Crystal, Space group, System, Functional, Result
Ga4CuIr3Sr2, "P-4m2, No. 115", -, r2SCAN+SOC, N(E) within ~0.4 eV of EF 0.444 states/eV per atom
(100)-oriented RhIr8 surface, "I4/mmm, No. 139", 4.1 Å thick film, SevenNet-0 (machine-learned potential), surface formation energy 2.61 J/m^2